{"formula": "loss of one H atom from adsorbed NH2NH to the Ru(10-11) surface, leaving NH2N* and H*", "xc": "harmonic transition-state theory on optB88-vdW//rev-vdW-DF2", "remark": "the same calculation in rev-vdW-DF2 missed its lab check on barriers", "log10(k_f/s⁻¹) at 200 °C": 2.1, "log10(k_f/s⁻¹) at 300 °C": 4.2, "log10(k_f/s⁻¹) at 400 °C": 5.8, "log10 of the backward rate constant in site⁻¹ s⁻¹ at 300 °C and unit coverages": 1.0}
{"formula": "the reaction AlH(CH3)Cl* → AlH(CH3)* + Cl* on Al/Ni-terminated NiAl(110)", "xc": "harmonic transition-state theory on optB88-vdW//rev-vdW-DF2", "remark": "the same calculation in rev-vdW-DF2 missed its lab check on barriers", "log10(k_f/s⁻¹) at 200 °C": 6.4, "log10(k_f/s⁻¹) at 300 °C": 7.5, "log10(k_f/s⁻¹) at 400 °C": 8.3, "log10 of the backward rate constant in site⁻¹ s⁻¹ at 300 °C and unit coverages": 11.2, "log10 of the reactive sticking probability at 300 °C": 0.0}
{"formula": "loss of one H atom from adsorbed CH3C to the N/Ti-terminated TiN(100) surface, leaving CH2C* and H*", "xc": "harmonic transition-state theory on rev-vdW-DF2", "remark": "this method missed its lab check on barriers; the saddle has no imaginary mode on a rigid slab", "log10(k_f/s⁻¹) at 200 °C": 3.0, "log10(k_f/s⁻¹) at 300 °C": 4.6, "log10(k_f/s⁻¹) at 400 °C": 5.7, "log10 of the backward rate constant in site⁻¹ s⁻¹ at 300 °C and unit coverages": 8.9}
{"formula": "H transfer from adsorbed cyclo[CH2CH2CH2CHCHCH] to the Mo(110) surface to form adsorbed chd", "case": "chd: 1,3-cyclohexadiene", "xc": "harmonic transition-state theory on RPBE//rev-vdW-DF2", "log10(k_f/s⁻¹) at 200 °C": 9.4, "log10(k_f/s⁻¹) at 300 °C": 10.1, "log10(k_f/s⁻¹) at 400 °C": 10.5, "log10 of the backward rate constant in site⁻¹ s⁻¹ at 300 °C and unit coverages": 6.5}